{"compound": "SrCuMnSe3", "space_group": "Cmcm", "system": "(110) surface, 3.7 Å film", "method": "DFT-r2SCAN", "total magnetic moment per atom [μ_B/atom]": 0.67}
{"compound": "Fe₂Co", "space_group": "P-6m2", "system": "(11-20) facet, 3.6 Å thick film", "method": "HSEsol", "remark": "doubtful: the cells may differ in a second way, such as a distortion that only some of them made, so their differences needn't come from the stated change", "total magnetic moment per atom [μ_B/atom]": 2.70}
{"compound": "YNpSb₂", "space_group": "P4/mmm", "method": "DFT (LDA)", "total magnetic moment per atom [μ_B/atom]": 0.97}
{"compound": "Co₃Ni", "space_group": "Pmmn", "system": "(100) facet, 6.0 Å thick film", "method": "DFT-HSE06", "remark": "doubtful: the cells may be in different spin or electronic states, so their differences needn't come from the stated change", "total magnetic moment per atom [μ_B/atom]": 1.66}
{"compound": "La₃GeN", "system": "slab cut parallel to the (100) plane, film thickness ~10 Å, plane indexed on the ordered lattice, Gd replacing the outermost La atoms", "method": "HSE12s", "total magnetic moment per atom [μ_B/atom]": 1.09}
{"compound": "Fe₄Co₂SnSi", "space_group": "P-4m2", "method": "DFT-r2SCAN", "total magnetic moment per atom [μ_B/atom]": 1.45}
{"compound": "MnFeB₂", "space_group": "Amm2", "system": "(010) facet, 5.8 Å thick film", "method": "r²SCAN+rVV10", "total magnetic moment per atom [μ_B/atom]": 1.20}
{"compound": "Co2Ni3As2", "space_group": "Ibam", "system": "(010) surface, 11.0 Å film", "method": "DFT-PBEsol", "total magnetic moment per atom [μ_B/atom]": 0.28}
{"compound": "FePt₂", "space_group": "I4/mmm", "system": "(001) facet, 17.0 Å thick film", "method": "WC", "total magnetic moment per atom [μ_B/atom]": 1.21}
{"compound": "Fe₂PtNi", "space_group": "I4/mmm", "system": "(100) facet, 7.3 Å thick film", "method": "DFT-HSE06", "total magnetic moment per atom [μ_B/atom]": 1.93}
{"compound": "FeCr₂Se₄", "space_group": "C2/m", "system": "(010) facet, 9.0 Å thick film", "method": "DFT-PBEsol", "total magnetic moment per atom [μ_B/atom]": 0.98}
{"compound": "Pt3Ni7", "space_group": "Pmm2", "method": "HISS", "total magnetic moment per atom [μ_B/atom]": 0.71}